Calculated properties

Task: estimate the PBEsol result for InGaAsP in P-4m2 (-1.5% uniaxial strain along [001]).
Answer: strain energy 1.127 meV per atom and axial stress under uniaxial loading (tensile positive) -0.987 GPa

Task: estimate the PET-OMat-S (machine-learned potential) result for VRh in P2/m (-1% biaxial strain in the (001) plane).
Answer: strain energy 3.487 meV per atom and average in-plane stress (tensile positive) -4.168 GPa

Q: What does PET-OMat-S+D3(BJ) (machine-learned potential) give for layered hexagonal MgMoN2 (+1.6% uniaxial strain parallel to [11-20])?
A: The strain energy is 3.744 meV per atom and the axial stress under uniaxial loading (tensile positive) is 7.949 GPa.

Task: estimate the optPBE-vdW result for AgIn2PSe2 in I-4m2, tetragonal (under biaxial strain of +0.5% in the (001) plane).
Answer: strain energy 0.208 meV per atom and average in-plane stress (tensile positive) 0.238 GPa

Task: estimate the r²SCAN result for In2AlP2As in I-4m2, tetragonal (under biaxial strain of -1.6% in the (001) plane).
Answer: strain energy 4.198 meV per atom and average in-plane stress (tensile positive) -1.720 GPa

Q: What does MACE-MPA-0 (machine-learned potential) give for LiLa2AuO2Se2 in P-4m2, tetragonal (under biaxial strain of +1.6% in the (001) plane)?
A: The strain energy is 3.660 meV per atom and the average in-plane stress (tensile positive) is 1.854 GPa.

Q: What does PBEsol+D3(BJ) give for InSbS3 in Cmc21, orthorhombic (+2.4% uniaxial strain parallel to [010])?
A: The strain energy is 2.309 meV per atom and the axial stress under uniaxial loading (tensile positive) is 1.335 GPa.

Q: What does SCAN+rVV10 give for CsK3AuCl3 in Pm-3m, cubic (+3% (111) biaxial strain, out-of-plane dimension fixed)?
A: The strain energy is 6.382 meV per atom and the average in-plane stress (tensile positive) is 1.026 GPa.

Task: estimate the r²SCAN result for CuAl2-type AgIn2 (-3% (001) biaxial strain, out-of-plane dimension fixed) (remark: doubtful: the k-mesh, or the interpolation on it, may be too coarse).
Answer: strain energy 20.51 meV per atom

Q: What does r²SCAN give for monoclinic Y2O3 in C2/m (+0.75% uniaxial strain along [100])?
A: The strain energy is 0.324 meV per atom and the axial stress under uniaxial loading (tensile positive) is 1.012 GPa.

Q: What does HSEsol give for Pt8NiPd in P4/m, tetragonal (+1.6% (001) biaxial strain, out-of-plane dimension fixed) (remark: doubtful)?
A: The strain energy is 12.61 meV per atom and the average in-plane stress (tensile positive) is 8.319 GPa.

Task: estimate the PBEsol result for Al3N2P in Imm2, orthorhombic (under biaxial strain of -1.6% in the (001) plane).
Answer: strain energy 4.060 meV per atom and average in-plane stress (tensile positive) -3.194 GPa